Computed values

DFT (r2SCAN) gives Hf$_{6}$FeTe$_{2}$ (space group P-62m) an enthalpy of formation of -0.40 eV/atom.
DFT (r2SCAN) predicts that CuCN (space group R3m) has a cell volume per atom of 11.8 Å³/atom.
r2SCAN+U gives KSrCrF6 (space group R3) an enthalpy of formation of -3.44 eV/atom.
r2SCAN+U predicts that Sr$_{2}$ScUO$_{6}$ (space group Fm-3m) (remark: the magnetic order is undecided) has a maximum local magnetic moment of 0.87 Bohr magnetons, a μ_0M_s of 0.00 T and a FM stabilisation energy against the most favourable competing order of 0.0 meV per magnetic atom.
DFT (r2SCAN) gives Si$_{3}$ON$_{3}$H (space group P2$_{1}$) a net magnetic moment μ of 0.00 Bohr magnetons per atom.
r2SCAN+rVV10 gives AgCoCrF$_{7}$ (space group Cc) a crystal density of 4.82 g/cm³, an energy above the lowest-energy combination of other phases of 20 meV atom⁻¹ and an atomisation energy per atom of 4.18 eV/atom.
hybrid DFT (HSE06) gives AgBe2AlTe4 (space group No. 82) a calculated smallest direct gap of 2.35 eV, a crystal density of 5.26 g/cm³ and an energy above the lowest-energy combination of other phases of 38 meV atom⁻¹.
DFT (r2SCAN) gives Ti$_{2}$Ni$_{2}$Be$_{15}$ (space group R-3m) a crystal density of 3.37 g/cm³, an energy above the lowest-energy combination of other phases of 19 meV atom⁻¹, an atomisation energy per atom of 4.24 eV/atom and a total DOS at the Fermi energy of 0.32 per eV per atom.